DFT results

tetragonal Sr₄Au₂N [I4/mmm] by SevenNet-0 (machine-learned potential) (remark: without LO-TO splitting) => highest phonon wavenumber at q = 0 (without LO–TO splitting) 260 cm-1
trigonal Ta₂TiSiC₄ [P3m1] by PET-OMAD-S (machine-learned potential) (remark: without LO-TO splitting) => highest phonon wavenumber at q = 0 (without LO–TO splitting) 739 cm-1